Simulation summary

When substitutional C at the O site with added H near the interface between amorphous Al2O3 and bixbyite In2O3(001) (in the bixbyite In2O3 region, d = 2.5 Å from interface 1) is calculated with r²SCAN (remark: one site in one model; one charge is only metastable; the passivant doesn't stay bonded at the defect; includes a wider rearrangement of the stack; its depth differs with its charge; the same calculation in HSE06 missed its lab check), the E(+5/+4) − E_V in bixbyite In2O3 is 1.99 eV, the E(+3/+2) − E_V in bixbyite In2O3 is 2.99 eV and the E(+3/-1) − E_V in bixbyite In2O3 is 2.01 eV.